First-principles data

At the LAK on r2SCAN geometries level, an O atom (bonded to 3 Ga; 1.78 Å from the defect) at interstitial H (charge +1; as a hydroxyl; nearest metals Ga at 2.4 Å, Ga at 2.6 Å, Ga at 2.6 Å, Ga at 2.8 Å and Ga at 3.4 Å) in amorphous Ga-Zn oxide (Ga:Zn = 5:1) (remark: such values missed their lab check; a learned potential made the glass; includes a lasting rearrangement of the glass) shows an electric quadrupole coupling constant C_Q of the O-17 nucleus of -3.65 MHz.

According to r²SCAN, an In atom (bonded to 5 O; 3.12 Å from the defect) at interstitial H (charge -1; as a hydroxyl; nearest metals Ga at 2.5 Å, In at 2.6 Å, Zn at 2.8 Å, In at 3.0 Å and In at 3.1 Å) in low-density non-crystalline InGaZnO4 (mass density 5.24 g/cm³) (remark: such values missed their lab check, which had only other elements; a learned potential made the glass; metals trap two of the electrons, and in HSE06 such forms are almost never as stable as charge +1) has a C_Q(¹¹⁵In) of -110 MHz and an electric field gradient asymmetry parameter of 0.78.

According to LAK on r2SCAN geometries, an O atom (bonded to 1 In, 1 Ga and 1 Zn; 2.92 Å from the defect) at an O vacancy holding one H (charge +1; as H on metal; the missing O was bonded to 1 In and 3 Zn; nearest metals Zn at 2.0 Å, In at 2.1 Å, Zn at 2.4 Å, Zn at 2.5 Å and Zn at 3.4 Å) in In-Ga-Zn oxide (amorphous, 3:1:2 metal atomic ratio) (remark: such values missed their lab check; a learned potential made the glass) has an electric quadrupole coupling constant C_Q of the O-17 nucleus of 5.16 MHz.

According to ωB97M-V//ωB97X-D3(BJ), the gas-phase ion-pair formation e⁻ + SiH2(OMe) → SiH(OMe)⁺ + H⁻ + e⁻ (remark: not checked against measurements) has a thermochemical onset at 0 K of 9.84 eV.

At the r²SCAN level, an O atom (bonded to 2 In and 1 Zn; 3.89 Å from the defect) at an O vacancy holding one H (charge +1; as H on metal; the missing O was bonded to 1 In and 3 Zn; nearest metals Zn at 1.9 Å, In at 2.1 Å, Zn at 2.3 Å, Zn at 2.8 Å and Zn at 3.2 Å) in amorphous indium zinc oxide with an atomic In:Zn ratio of 1:3 (remark: not checked against measurements; a learned potential made the glass; without the cell's charged background, about 0.2 eV higher per unit of positive charge; with the core hole its sign may differ) shows a ΔE_B(O 1s, initial state) with respect to the pristine-film O average of -0.21 eV and an initial-state ΔBE(O 1s) vs. the same atom without the defect of 0.04 eV.

At the r2SCAN+rVV10 level, an antiparallel bilayer of HfS2 on H-MoTe2 sliding from AbA BaC to AbA CbA stacking (stacking notation starts at the bottom, capitals mark anions, common in-plane lattice imposed on the layers) (remark: not checked against measurements; rough, as the gap is nearly or fully closed) shows a peak interlayer shear stress (out of AbA CbA stacking) of 376 MPa.

At the HSE06-D3(BJ)//r2SCAN+rVV10 level, bis(ethylbenzene)molybdenum adsorbed on a full inhibitor layer of (dimethylamino)trimethylsilane (bound by SiMe3(NMe2) + H* → SiC3H9* + C2H7N; 2.7 per nm²) on a-Al2O3 slab with 7.2 surface OH per nm² (cell footprint 1.11 nm²) (remark: not checked against measurements; crowded by its periodic images; one patch of a glass that a learned potential made; the slab has a lower form) shows a molecular adsorption energy, E(surface + molecule) − E(surface) − E(molecule) of -0.92 eV.

At the transition-state theory on HSE06-D3(BJ)//r2SCAN+rVV10 level, the reaction O-H* + Ru(acac)2(CO)2 → O-Ru(acac)(CO)2* + Hacac (Ru(acac)2(CO)2 = bis(acetylacetonato)dicarbonylruthenium) at a full inhibitor layer of bis(dimethylamino)dimethylsilane (bound by SiMe2(NMe2)2 + H* → SiC4H12N* + C2H7N; 0.7 per nm²) on methylated amorphous SiO2 with 2.8 Si-CH3/nm² and 1.4 OH/nm² (model of SiOCH) (1.45 nm² surface unit cell, gas-phase pressure of 10 Pa) (remark: not checked against measurements; one patch of a glass that a learned potential made; the slab may have a lower form; with estimated vibrations) shows an activation energy from the local Arrhenius slope for gaseous product desorption at 250 °C of 1.03 eV and a lg(k_des/s⁻¹) for gaseous product desorption, T = 250 °C of 8.9.

According to a collision-limit estimate on r2SCAN-D4//PBE0-D3(BJ), the gas-phase reaction SnMe3(acac) → SnMe2(acac) + Me (acac: acetylacetonato) (remark: not checked against measurements) has an upper-bound log10 k(p→∞) at 200 °C, with k in s⁻¹ of -9.1, an upper-bound log10 k(p→∞) at 300 °C, with k in s⁻¹ of -4.3 and an upper-bound log10 k(p→∞) at 400 °C, with k in s⁻¹ of -0.9.

At the LAK level, HgZr3 (space group Pm-3n) (r2SCAN-relaxed structure) shows a ρλ at constant λ of 16.8 ×10⁻¹⁶ Ω m².

At the ωB97M-V//ωB97X-D3(BJ) level, the gas-phase dissociative ionization e⁻ + AlMe3(AsH3) → AlMe2(AsH3)⁺ + CH3 + 2 e⁻ (remark: not checked against measurements) shows a thermochemical onset at 0 K of 8.83 eV.

At the PBEsol ΔSCF on r2SCAN+rVV10 geometries level, a surface Si atom (bonded to 4 Ni and Si, and to F of the adsorbate; 0.1 Å above the adsorbate-free surface's top heavy atom) beside reacted SiF4 (split into F3Si (on Si) and F (on Si)) on bare NiSi (010) substrate (Pnma axes, b < a, c) (adsorption density 0.89 nm⁻²) (remark: its lab check passed, but had no case like this; the thin slab distorts; the surface is metastable, as it has a lower form; other products may be lower) shows a BE(Si 2p3/2) relative to the Fermi edge with single-line experimental calibration of 100.20 eV and a Si 2p3/2 binding energy shift relative to the substrate peak of 0.44 eV.